First-principles data

Q: What does the study of a defect (r2SCAN+rVV10, against HSE06's band edges) give for Se-site In in triclinic Te3SeO8 (space group P-1, no. 2)?
A: The E_form (mid-gap Fermi level, growth conditions favoring the defect) is 2.36 eV.

Q: What does the study of a defect (r2SCAN, against HSE06's band edges) give for interstitial Li in hexagonal BaAl2O4 (space group P6_3, no. 173)?
A: The E_form (mid-gap Fermi level, growth conditions favoring the defect) is -1.20 eV and the interstitial formation energy at mid-gap (elemental reference) is -1.55 eV.

Q: What does the study of a defect (r2SCAN+rVV10, against HSE06's band edges) give for interstitial Cl in cubic indium aluminum arsenide In3AlAs4 (space group P-43m, no. 215)?
A: The E_form (mid-gap Fermi level, growth conditions favoring the defect) is 2.69 eV and the interstitial formation energy at mid-gap (elemental reference) is 0.62 eV.

Q: What does the study of a defect (r2SCAN, against HSE06's band edges) give for Y-site Sr in monoclinic yttrium tungsten nitride YWN3 (space group C2/c, no. 15)?
A: The E_form (mid-gap Fermi level, growth conditions favoring the defect) is 0.88 eV.

Q: What does the study of a defect (r2SCAN, against HSE06's band edges) give for substitutional Na in gamma-orthorhombic B?
A: The E_form (mid-gap Fermi level, growth conditions favoring the defect) is 4.41 eV.

Q: What does the study of a defect (r2SCAN, against HSE06's band edges) give for Ag-site Cd in monoclinic Ag5GeO4 (space group P2_1/c, no. 14)?
A: The E_form (mid-gap Fermi level, growth conditions favoring the defect) is 0.58 eV.

Task: estimate the the study of a defect (r2SCAN+rVV10, against HSE06's band edges) result for interstitial F in tetragonal magnesium mercury cadmium telluride MgHg2CdTe4 (space group I-42m, no. 121).
Answer: E_form (mid-gap Fermi level, growth conditions favoring the defect) 1.81 eV and interstitial formation energy at mid-gap (elemental reference) -3.01 eV

Task: estimate the the study of a defect (r2SCAN+rVV10, against HSE06's band edges) result for Hg-site Cu in cinnabar (HgS) (space group P3_221, no. 154).
Answer: E_form (mid-gap Fermi level, growth conditions favoring the defect) 0.80 eV

Q: What does the study of a defect (r2SCAN, against HSE06's band edges, with one trapped carrier's self-interaction removed) give for Mo-site As in orthorhombic Al2Mo3O12?
A: The E_form (mid-gap Fermi level, growth conditions favoring the defect) is 1.24 eV.

Q: What does the study of a defect (r2SCAN, against HSE06's band edges) give for In-site Ca in orthorhombic indium sulfide InS (space group Pnnm, no. 58)?
A: The E_form (mid-gap Fermi level, growth conditions favoring the defect) is 2.28 eV.

Task: estimate the the study of a defect (r2SCAN+rVV10, against HSE06's band edges, with one trapped carrier's self-interaction removed) result for S-site As in orthorhombic Cd4SeS3 (space group Pmn2_1, no. 31).
Answer: E_form (mid-gap Fermi level, growth conditions favoring the defect) 1.17 eV

Task: estimate the the study of a defect (r2SCAN, against HSE06's band edges, with one trapped carrier's self-interaction removed) result for interstitial F in cubic magnesium cadmium oxide MgCd3O4 (space group P-43m, no. 215).
Answer: E_form (mid-gap Fermi level, growth conditions favoring the defect) 2.70 eV and interstitial formation energy at mid-gap (elemental reference) -0.63 eV